GeBi₄Se₇ [P3̄m1], Pb atom occupying a Bi lattice site (site 2 of 2), 1 in 12 | r²SCAN (remark: doubtful: it includes the strain energy of another functional's geometry) | substitution energy E_sub: 0.28 eV
InGaP₂ [P1], Si atom occupying a Ga lattice site (site 2 of 2), 1 in 8 | GGA-PBEsol | substitution energy E_sub: 1.25 eV
Ag₂HgSnTe₄ [I4̄2m], In atom occupying a Hg lattice site, 1 in 4 | PET-MAD-S 1.6+D3(BJ) (machine-learned potential) | substitution energy E_sub: -0.54 eV
1T-ZrTe₂, Fe atom occupying a Zr lattice site, 1 in 9 | r²SCAN (remark: doubtful: it includes the strain energy of another functional's geometry) | substitution energy E_sub: 3.74 eV
Rh₅Pt₇ [C2/m], Al atom occupying a Pt lattice site (next to 6 Pt and 6 Rh), 1 in 21 | r2SCAN+SOC (remark: doubtful: it includes the strain energy of another functional's geometry) | substitution energy E_sub: -2.59 eV
TiMoCN [P3̄m1], Sn atom occupying a Ti lattice site (next to 6 N), 1 in 8 | mBEEF (remark: doubtful: it includes the strain energy of another functional's geometry) | substitution energy E_sub: 6.06 eV
K5LiSb2 [R-3m], Zn substituting for Li, 1 in 4 | DFT-LDA (remark: doubtful: it includes the strain energy of another functional's geometry) | substitution energy E_sub: 1.23 eV
Ca4OCl6 [P63mc], F substituting for O, 1 in 4 | GGA-PBEsol | substitution energy E_sub: 1.86 eV
inverse perovskite Ca₃TlN, Cd atom occupying a Ca lattice site, 1 in 24 | DFT-LDA (remark: doubtful: it includes the strain energy of another functional's geometry) | substitution energy E_sub: 1.39 eV
chalcopyrite CuInSe2 [I-42d], Ag substituting for Cu, 1 in 10 | r2SCAN+D3(BJ) (remark: doubtful: it includes the strain energy of another functional's geometry) | substitution energy E_sub: 0.18 eV
In₅AlN₃As₃ [Cm], Si atom occupying an As lattice site (site 2 of 3), 1 in 9 | PET-OMAD-S (machine-learned potential) | substitution energy E_sub: 1.34 eV
Cd6HgSe7 [R3m], Mg substituting for Cd (site 4 of 6), 1 in 18 | optB88-vdW (remark: doubtful: it includes the strain energy of another functional's geometry) | substitution energy E_sub: -1.55 eV
Cu₄Zn₃ [I4/mmm], Mg atom occupying a Zn lattice site (next to 6 Cu and 8 Zn), 1 in 15 | WC (remark: doubtful: it includes the strain energy of another functional's geometry) | substitution energy E_sub: 0.17 eV
InSiTe₃ [P3̄1m], Bi atom occupying a Si lattice site, 1 in 6 | rVV10 | substitution energy E_sub: 1.00 eV
Ti3Pt [Pm-3n], Mo substituting for Pt, 1 in 8 | r²SCAN | substitution energy E_sub: 3.12 eV
beta′-Mg₉Si₅, Pt atom occupying a Si lattice site (site 3 of 3), 1 in 10 | HSE | substitution energy E_sub: -1.30 eV
L10 AuCu [P4/mmm], Sc atom occupying a Cu lattice site, 1 in 16 | optB88-vdW (remark: doubtful: it includes the strain energy of another functional's geometry) | substitution energy E_sub: -1.86 eV
VS2 [P63mc], Bi substituting for V, 1 in 8 | rev-vdW-DF2 | substitution energy E_sub: 4.80 eV
Ba₂SrCaTe₄ [P2/m], Bi atom occupying a Te lattice site (next to 3 Ba, 2 Ca and 1 Sr), 1 in 16 | r2SCAN+rVV10 | substitution energy E_sub: 2.83 eV
Cs₂KRhF₆ [Fm3̄m], Na atom occupying a K lattice site, 1 in 4 | GGA-PBEsol | substitution energy E_sub: 0.32 eV
Nb₂MoSe₂Te₄ [P3m1], Cl atom occupying a Se lattice site (site 1 of 2), 1 in 8 | rev-vdW-DF2 (remark: doubtful: it includes the strain energy of another functional's geometry) | substitution energy E_sub: 0.37 eV
B-Nb2O5 [C2/c], Y substituting for Nb, 1 in 8 | GGA-PBEsol | substitution energy E_sub: 3.04 eV
PdNiGa [P4/nmm], Fe atom occupying a Pd lattice site, 1 in 8 | PET-OMat-S (machine-learned potential) | substitution energy E_sub: 1.40 eV
A15 Nb₃Pt, Pb atom occupying a Nb lattice site, 1 in 24 | r²SCAN | substitution energy E_sub: 1.20 eV
Ca₂In₈Sn [Cmmm], Hf atom occupying a Ca lattice site, 1 in 6 | r2SCAN+SOC (remark: doubtful: it includes the strain energy of another functional's geometry) | substitution energy E_sub: 1.23 eV
Ba2MgAl2As4 [P-1], Na substituting for Mg, 1 in 4 | r²SCAN | substitution energy E_sub: 0.67 eV
Pt₃NiAl₄ [P4/mmm], Ag atom occupying a Pt lattice site (14-fold site), 1 in 12 | HSE | substitution energy E_sub: 1.69 eV
KAcCl₄ [P4/mmm], Cs atom occupying a K lattice site, 1 in 4 | PET-OMat-S (machine-learned potential) | substitution energy E_sub: 0.11 eV
MgB7 [C2/m], O substituting for B (site 1 of 5), 1 in 56 | HSE (remark: doubtful: it includes the strain energy of another functional's geometry) | substitution energy E_sub: 1.72 eV
TaW₃Se₆Te₂ [P6̄m2], Nb atom occupying a W lattice site (next to 3 Se and 3 Te), 1 in 9 | optB88-vdW (remark: doubtful: it includes the strain energy of another functional's geometry) | substitution energy E_sub: -1.10 eV
Sc₅Si₃ [P6₃/mcm], Mo atom occupying a Sc lattice site (15-fold site), 1 in 20 | PET-OMat-S (machine-learned potential) | substitution energy E_sub: 1.45 eV
cubic AlF₃, Ga atom occupying an Al lattice site, 1 in 16 | DFT-LDA (remark: doubtful: it includes the strain energy of another functional's geometry) | substitution energy E_sub: 4.29 eV